Computed values

- YHf4Ru5 in P4/mmm, (110) surface, 9.1 Å film: PET-MAD-S 1.6 (machine-learned potential) surface formation energy 2.45 J/m²
- (001) Ag2Pd surface in I4/mmm, 5.9 Å thick layer: HSE06 (remark: doubtful: it includes the strain energy of another functional's geometry) surface formation energy 0.83 J/m²
- (11-20) NaRbTeBr6 surface in P312, 11.0 Å thick layer: rMS-RPBEl (remark: doubtful: it includes the strain energy of another functional's geometry) surface formation energy 0.17 J/m²
- HfZrBiSb in P-3m1, (11-20) surface, 10.3 Å film: LDA (remark: doubtful: it includes the strain energy of another functional's geometry) surface formation energy 1.43 J/m²
- V2FePt3 in Cmmm, (010) surface, 11.3 Å film: PBEsol (remark: not the ground state; doubtful) surface formation energy 2.68 J/m²
- (001) bcc Ta surface, 11.5 Å thick layer: r2SCAN+SOC surface formation energy 2.72 J/m²; vs experimental value: Ta (Im-3m): mean surface energy = 2.5 J/m² (at the melting point)
- (110) V3Se4 surface in C2/m, 6.4 Å thick layer: PBEsol (remark: not the ground state) surface formation energy 0.93 J/m²
- MgBeZn2Te4 in P3m1, (11-20) surface, 8.5 Å film: MACE-MPA-0 (machine-learned potential) surface formation energy 0.16 J/m²
- (110) Al3CuRu2 surface in P4/mmm, 8.6 Å thick layer: r2SCAN+SOC (remark: doubtful: it includes the strain energy of another functional's geometry) surface formation energy 2.05 J/m²
- (100) AlIn2PSb2 surface in I-4m2, 8.8 Å thick layer: PBEsol surface formation energy 0.54 J/m²
- (111) ThCs2Cl6 surface in Fm-3m, 18.5 Å thick layer: MACE-MPA-0 (machine-learned potential) surface formation energy 0.05 J/m²
- (101) NiPtTa4 surface in P4/mcc, 5.9 Å thick layer: WC (remark: doubtful: it includes the strain energy of another functional's geometry) surface formation energy 3.03 J/m²